Calculated properties

Task: estimate the LDA result for BaSrZr2O6 (No. 38) (+1.2% equibiaxial strain in (001)).
Answer: calculated energy band gap 3.01 eV

Task: estimate the PW91 result for InCuGa2O4 (No. 187) (+3.38% [0001]/[11-20] shear strain).
Answer: calculated energy band gap 0.00 eV

Task: estimate the PBE result for sulvanite Cu3NbS4 (P-43m).
Answer: conduction-band effective mass 1.26 mₑ

Task: estimate the PBE result for InGaPAs (No. 8) (+3% equibiaxial strain in (001)).
Answer: E(ε) − E(0) 14.22 meV per atom and avg. in-plane stress (+ = tension) 2.950 GPa

Task: estimate the MACE-MPA-0 (machine-learned potential) result for Sc5InN6 (P-3m1).
Answer: wavenumber of the lowest-lying optical phonon at the Brillouin zone centre (negative if imaginary) 82.52 cm-1

Q: What does PET-OMat-S (machine-learned potential) give for NbSiC2 (No. 160) (Pm ordering, 50% unlike pairs)?
A: The atomic volume is 12.5 Å^3/atom.

Task: estimate the HSE06@PBE result for Na3AlP2 (C2/c).
Answer: calculated energy band gap 2.20 eV

Task: estimate the PBEsol result for Tl2Ga2SeTe3 (No. 63).
Answer: formation energy -0.37 eV/atom